DFT results

formula, symmetry, theory, result
PbTaTi₂, "P4/mmm, no. 123", r²SCAN, average Bader volume per Ti atom 12.5 Å^3; average Bader volume per Ta atom 22.9 Å^3; average Bader volume per Pb atom 26.8 Å^3
C24H8O6, P21/c, r2SCAN+rVV10, average Bader volume per C atom 8.8 Å^3; average Bader volume per H atom 5.6 Å^3; average Bader volume per O atom 17.0 Å^3
Ba2PtIn3, Cm, r²SCAN, average Bader volume per Ba atom 29.3 Å^3; average Bader volume per Pt atom 32.5 Å^3; average Bader volume per In atom 31.0 Å^3
In₃PtSc₃Sn₂, "P-62m, no. 189", r²SCAN, average Bader volume per Sc atom 13.3 Å^3; average Bader volume per Pt atom 26.1 Å^3; average Bader volume per In atom 22.3 Å^3; average Bader volume per Sn atom 33.4 Å^3
Cr2Ni9Zn, P4/mmm, r²SCAN, average Bader volume per Cr atom 9.7 Å^3; average Bader volume per Ni atom 11.3 Å^3; average Bader volume per Zn atom 10.4 Å^3
In₁₂Pd₇Sr₂, "P-6, no. 174", r²SCAN, average Bader volume per Sr atom 20.1 Å^3; average Bader volume per Pd atom 22.9 Å^3; average Bader volume per In atom 21.1 Å^3
Bi₃PY₄, "Cmmm, no. 65", r2SCAN+rVV10, average Bader volume per Y atom 16.8 Å^3; average Bader volume per Bi atom 42.9 Å^3; average Bader volume per P atom 35.2 Å^3
Ba₃In₃PdSn₂, "P-62m, no. 189", r²SCAN, average Bader volume per Ba atom 28.4 Å^3; average Bader volume per Pd atom 28.1 Å^3; average Bader volume per In atom 29.9 Å^3; average Bader volume per Sn atom 39.1 Å^3